Calculated properties

Calculations on K2ZnGeCl6 (R3) with HSE06 yield a formation energy of -1.5 eV per atom.
Calculations on CaAuAs (calcium gold arsenide) (P-6m2) with PET-OMAD-S (machine-learned potential) yield a formation energy of -0.8 eV per atom.